DFT results

Formula & Symmetry & Functional & Volume [Å³ per atom] \\
\hline
(NH4)3CsGe4Br12 & R3 & r2SCAN+rVV10 & 21 \\
Lu$_4$Bi$_3$Te & #221 & r2SCAN+rVV10 & 29 \\
HgSe$_2$ & #152 & r2SCAN & 28 \\
NaCaTiTaO6 & P21 & r2SCAN & 11 \\
RhSiSe & #14 & r2SCAN+rVV10 & 17 \\
RbAsP$_2$O$_7$ & #2 & r2SCAN & 16 \\
Zr$_5$Bi$_3$S & #193 & r2SCAN & 22 \\
Be2BO2(BO3) & Ima2 & r2SCAN & 8 \\
In$_2$Te$_3$Se$_2$ & #12 & r2SCAN+rVV10 & 32 \\
Cs$_2$Sr$_2$SbAsO$_6$ & #147 & r2SCAN & 22 \\
CsSrSbO$_3$ & #198 & r2SCAN & 24 \\
ordered KIn$_{0.5}$Ga$_{0.5}$Sn$_2$ & #122 & r2SCAN & 31 \\